DFT results

Task: estimate the ωB97M-V//r2SCAN+rVV10 result for the reaction La(tfac)* + 2 Cl* → La vacancy + LaCl2(tfac)(g) (tfac = trifluoroacetylacetonate) at a top La atom (originally bonded to 8 Cl) on LaCl3(10-10) (1.96 nm² cell) (remark: not checked against measurements).
Answer: desorption energy of the etch product 4.98 eV